## Sr2(O2)F2 in C2/m, (11-1) surface, F termination above O
r2SCAN results
surface energy γ: 0.49 J m⁻²

## La2Ti2SiO9 in C2/m, Al-on-Ti substitution (Al_Ti), site 4g at 0 0.24 0
r2SCAN with HSE06 band edges results
number of unpaired spins in charge state +1: 0.00
number of unpaired spins in charge state 0: 1
number of unpaired spins in charge state -1: 0.00

## Dy2O3 in Ia-3, S on O's site, in the growth that favours it most
r2SCAN with HSE06 band edges results
remark: further charges may be stable
midgap formation energy: 2.25 eV

## MnP-type nickel monogermanide, isolated Pt impurity
r2SCAN results
remark: it replaces Ni; with a chemical potential of -0.53 eV for the replaced atom
heat of solution with respect to the pure elemental solute: -0.86 eV

## MgSi2B12 in Pnma, As-on-Si substitution (As_Si), site 4c at 0.42 0.25 0.1
r2SCAN with HSE06 band edges results
(+1/0) level relative to the valence band maximum: 2.55 eV
(+1/0) level's depth below the conduction band minimum: 0.09 eV

## Ca2B2O5 (dicalcium diborate) in P2_12_12_1, (100) surface, CaO (out of Ca2BO4) termination above CaBO3 (out of Ca2BO4) and B, from the bulk band edges
HSE06 results
VBM depth below vacuum: 6.28 eV

## CaMgGe (calcium magnesium germanide) in Pnma, (100) surface, Ca termination above Mg
r2SCAN results
surface energy γ: 0.88 J m⁻²

## wolframite indium orthotantalate, missing Ta atom (v_Ta), in the growth that favours it most
r2SCAN with HSE06 band edges results
remark: further charges may be stable
formation energy at the VBM for charge state +3: 4.49 eV
formation energy at the VBM for charge state +2: 5.47 eV
formation energy at the VBM for charge state +1: 6.65 eV
formation energy at the VBM for charge state 0: 7.70 eV
formation energy at the VBM for charge state -1: 9.73 eV
formation energy at the VBM for charge state -2: 12.56 eV

## YbNi2B2C in I4/mmm, (112) surface, ending in B over YbNi2C
r2SCAN results
surface energy γ: 1.72 J m⁻²

## AgIn2SbTe2 in I-4m2, (112) surface, InTe termination above AgSb, from the bulk band edges
r2SCAN+rVV10 results
EA: 4.76 eV

## MgB9N in R-3m, Si-on-N substitution (Si_N), in the growth that favours it most
r2SCAN with HSE06 band edges results
remark: further charges may be stable
midgap formation energy: 4.04 eV

## Ca2TiSnSi2O10 in P-1, Al-on-Ti substitution (Al_Ti)
r2SCAN with HSE06 band edges results
PL band width W(300 K) for electron capture by the 0 state: 0.75 eV

## bixbyite diindium trioxide in Ia-3, Mg–F complex (Mg_In–F_i)
r2SCAN results
remark: Mg_In–F_i can rearrange into a lower defect; F_i can rearrange into a lower defect
Eb (Mg_In′ + F_i^{×} -> (Mg_In–F_i)′, isolated defects minus complex): 0.38 eV
Eb (Mg_In′ + F_i′ -> (Mg_In–F_i)′′, isolated defects minus complex): -0.30 eV

## hexagonal gallium mononitride, P–Sc complex (P_N–Sc_Ga)
r2SCAN results
ΔE relative to the closest pair (lowest found, q = 0, d = 3.23 Å): -0.65 eV
ΔE relative to the closest pair (lowest found, q = 0, d = 3.73 Å): -0.38 eV
ΔE relative to the closest pair (lowest found, q = 0, d = 3.74 Å): -0.33 eV
ΔE relative to the closest pair (lowest found, q = 0, d = 4.54 Å): -0.23 eV

## CoAl4B2O10 in P2_1/c, (001) surface, O termination above O and Al
r2SCAN+U results
surface energy γ: 1.38 J m⁻²

## TaNb3Ru4 intermetallic in P4/mmm
r2SCAN results
nearest-neighbour Nb–Ru distance: 2.67 Å
nearest-neighbour Ta–Ru distance: 2.67 Å